{"formula": "HfN", "sg": "Fm-3m", "case": "vacancy-assisted In migration, on Hf's site, paired with a vacancy of Hf", "xc": "optB86b-vdW on r2SCAN geometries", "remark": "not checked against measurements", "solute–vacancy binding enthalpy at 0 K (positive when the pair is bound) [eV]": 0.15}
{"formula": "WC", "sg": "P-6m2", "case": "vacancy-assisted Au migration, on W's site, paired with a vacancy of W", "xc": "optB86b-vdW on r2SCAN geometries", "remark": "not checked against measurements", "solute–vacancy binding enthalpy at 0 K (positive when the pair is bound) [eV]": 1.19}
{"formula": "Ni2Al3", "sg": "P-3m1", "case": "Fe migration by the vacancy mechanism, on Ni's site, paired with a vacancy of Ni", "xc": "PBEsol on r2SCAN geometries", "remark": "not checked against measurements", "solute–vacancy binding enthalpy at 0 K (positive when the pair is bound) [eV]": 0.11}
{"formula": "MoP", "sg": "P-6m2", "case": "vacancy-assisted Ti migration, on Mo's site, paired with a vacancy of Mo", "xc": "RPBE on r2SCAN geometries", "remark": "not checked against measurements; a structure wasn't relaxed in its final electronic state", "solute–vacancy binding enthalpy at 0 K (positive when the pair is bound) [eV]": 0.01}
{"formula": "ZrC", "sg": "Fm-3m", "case": "vacancy-assisted Pd migration, on Zr's site, paired with a vacancy of Zr", "xc": "RPBE on r2SCAN geometries", "remark": "not checked against measurements", "solute–vacancy binding enthalpy at 0 K (positive when the pair is bound) [eV]": 2.71}
{"formula": "OsAl", "sg": "Pm-3m", "case": "vacancy-assisted Ag migration, on Os's site, paired with a vacancy of Os", "xc": "PBEsol on r2SCAN geometries", "remark": "not checked against measurements", "solute–vacancy binding enthalpy at 0 K (positive when the pair is bound) [eV]": 0.26}
{"formula": "AuAl₂", "sg": "Fm-3m", "case": "vacancy-assisted Sb migration, on Al's site, paired with a vacancy of Al", "xc": "r²SCAN", "remark": "not checked against measurements", "solute–vacancy binding enthalpy at 0 K (positive when the pair is bound) [eV]": 0.51}
{"formula": "NbC", "sg": "Fm-3m", "case": "vacancy-assisted Au migration, on C's site, paired with a vacancy of C", "xc": "PBEsol on r2SCAN geometries", "remark": "not checked against measurements; the ideal crystal is unstable in this method", "solute–vacancy binding enthalpy at 0 K (positive when the pair is bound) [eV]": 0.01}
{"formula": "NbB₂", "sg": "P6/mmm", "case": "vacancy-assisted Bi migration, on Nb's site, paired with a vacancy of Nb", "xc": "optB86b-vdW on r2SCAN geometries", "remark": "not checked against measurements", "solute–vacancy binding enthalpy at 0 K (positive when the pair is bound) [eV]": 0.36}
{"formula": "Ni₂Si", "sg": "Pnma", "case": "vacancy-assisted Na migration, on Ni's site, paired with a vacancy of Ni, axes b < a < c", "xc": "optB86b-vdW on r2SCAN geometries", "remark": "not checked against measurements", "solute–vacancy binding enthalpy at 0 K (positive when the pair is bound) [eV]": 0.29}
{"formula": "TaN", "sg": "P-62m", "case": "Mo migration by the vacancy mechanism, on Ta's site, paired with a vacancy of Ta", "xc": "PBEsol on r2SCAN geometries", "remark": "not checked against measurements; may not be converged with the cell's size", "solute–vacancy binding enthalpy at 0 K (positive when the pair is bound) [eV]": 0.37}
{"formula": "V₂N", "sg": "P-31m", "case": "vacancy-assisted Mn migration, on V's site, paired with a vacancy of V", "xc": "RPBE on r2SCAN geometries", "remark": "not checked against measurements", "solute–vacancy binding enthalpy at 0 K (positive when the pair is bound) [eV]": 0.23}
{"formula": "WSi2", "sg": "I4/mmm", "case": "V migration by the vacancy mechanism, on W's site, paired with a vacancy of W", "xc": "RPBE on r2SCAN geometries", "remark": "not checked against measurements; may not be converged with the cell's size", "solute–vacancy binding enthalpy at 0 K (positive when the pair is bound) [eV]": -0.03}